DFT results

According to rSCAN, irarsite (IrAsS) (P2_13) (remark: doubtful: it includes the strain energy of another functional's geometry) has an E_form of -0.70 eV/atom.

According to vdW-DF-cx, Pt substituting for In (site 1 of 2) in bixbyite In2O3 (Ia-3) (1 in 16) (remark: doubtful: it includes the strain energy of another functional's geometry) has a substitutional energy of 3.12 eV.

According to HSE06, Mg3Zn2CdSe3Te3 (Cm) has a volume of 28.8 Å³/atom.

At the r2SCAN+SOC level, Ge substituting for Si (site 3 of 4) in Ir3RhSi4 (Pm) (1 in 16) shows a DOS near EF (about ±0.4 eV) of 0.349 states/eV per atom.

According to LDA, MgZnIn2Si2N6 (P1) has an E_form of -1.08 eV/atom.

At the r2SCAN+rVV10 level, the (001) surface plane of Ni2Cu (C2/c) (10.1 Å thick) shows a DOS near EF (about ±0.2 eV) of 1.129 states/eV per atom, a spin polarization near the Fermi level of -74.78 % and a largest atomic spin magnetic moment of 0.824 μ_B.

According to PBEsol, IrNiSi (F-43m) has a wavenumber of the lowest-lying optical phonon at the Brillouin zone centre (negative if imaginary) of 232.0 cm^-1.

According to HSE06, Pb3S2Te (C2/m) has a volume of 29.3 Å³/atom.

At the r2SCAN level, Mo substituting for Ta in KNaLaTaO5 (P4/nmm) (1 in 4) (remark: doubtful: two programs disagree under PBEsol) shows a largest atomic spin magnetic moment of 0.516 μ_B.

According to PET-OMat-S (machine-learned potential), Co2AgAl4 (R3m) has a volume of 14.4 Å³/atom.

According to PBEsol, Ti6CoNi2Pd3 (Cmmm) has a polycrystalline shear wave velocity of 2.558 km s⁻¹ and a Debye temperature (elastic) of 356.9 K.

At the PET-OMat-S (machine-learned potential) level, neutral interstitial H (H_i) in MnNiCl6 (P-31m) (24-atom supercell, referenced to the pure elements) (remark: doubtful: it includes the strain energy of another functional's geometry) shows a defect formation enthalpy ΔHf of -0.10 eV.

At the HSE06 level, the (100) surface plane of InSnBi (I4mm) (7.2 Å thick) (remark: doubtful) shows a DOS near EF (about ±0.2 eV) of 0.290 states/eV per atom.

According to optPBE-vdW, a neutral Fe antisite on the Al site (Fe_Al) in Fe4CoAl (P4/mmm) (24-atom simulation cell) has a DOS near EF (about ±0.4 eV) of 0.877 states/eV per atom, a spin polarization near the Fermi level of -33.33 %, a total spin magnetic moment of the cell of 45.77 μ_B and a largest atomic spin magnetic moment of 2.610 μ_B.

At the PET-OMat-S (machine-learned potential) level, Co substituting for Ta (10-fold site) in Ta2Si (Pnma) (1 in 16) shows a substitutional energy of 0.49 eV.

At the PBEsol level, ordered GaP0.6As0.4 (Cm) shows a B0 of 78 GPa.

According to rev-vdW-DF2, the (100) surface plane of CaNi2Ga2 (P4/nmm) (8.2 Å thick) has a workfunction of 4.05 eV.

At the PET-MAD-S 1.6 (machine-learned potential) level, a Zn dopant on an Al site (Zn_Al) (next to 6 Al and 8 Ni) in PtNi2CuAl4 (P4mm) (1/16 substitution) shows a substitutional energy of 0.69 eV.

At the PBEsol level, Zn substituting for Li in Li2CaGe (Fm-3m) (1 in 32) shows a DOS near EF (about ±0.4 eV) of 0.124 states/eV per atom.

At the SevenNet-l3i5 (machine-learned potential) level, a Pd dopant on a Pt site (Pd_Pt) (next to 10 Pt and 2 W) in WPt8 (I4/mmm) (1/24 substitution) shows a substitutional energy of -0.04 eV.

According to r2SCAN, CoNi2Pt2 (C2) has a magnetic moment of 0.89 μ_B/atom.

At the r2SCAN+rVV10 level, the (010) surface plane of YScMn2CSi2 (Cm) (7.4 Å thick) shows a surface energy γ of 2.20 J/m2.

According to PBEsol, La2CoRh3Pt6 (C2/m) (remark: not the ground state) has a volume of 17.4 Å³/atom.

At the HSE06 level, Ru3CuAl6 (Amm2) (remark: doubtful: it includes the strain energy of another functional's geometry) shows an E_form of -0.70 eV/atom.

According to r2SCAN+D3(BJ), a neutral vacant As site (Va_As) (site 1 of 3) in Ga9NAs8 (P31m) (36-atom supercell, referenced to the pure elements) (remark: doubtful: it includes the strain energy of another functional's geometry) has a defect formation enthalpy ΔHf of 3.34 eV.

According to PET-MAD-S 1.6 (machine-learned potential), Al4GaNP4 (Imm2) has a volume of 18.2 Å³/atom.

At the PBEsol level, a neutral Fe-on-Al antisite in FeAl (Imma) (36-atom cell) shows a mean outward displacement of first-shell atoms from the defect site of -0.027 angstrom and a maximum host-atom displacement Δr_max of 0.091 angstrom.

At the HSE06 level, the (001) surface of Ba5Bi2O2 (C2/m) (15.5 Å film) shows a computed lowest direct band-gap energy E_dir of 1.348 eV.

At the PBEsol level, the (10-11) surface plane of TiAg2 (P6/mmm) (8.9 Å thick) shows a surface energy γ of 1.49 J/m2.

At the PBEsol level, the (110) surface of FeBiO4 (I41md) (7.3 Å film) shows a surface energy γ of 0.50 J/m2.

At the PBEsol level, a neutral vacant Bi site (Va_Bi) in BaCaBiBr (R-3m) (32-atom supercell, referenced to the pure elements) shows a defect formation enthalpy ΔHf of 3.47 eV.

At the r2SCAN level, In3BiTe2 (I4/mmm) shows a DOS near EF (about ±0.4 eV) of 0.336 states/eV per atom.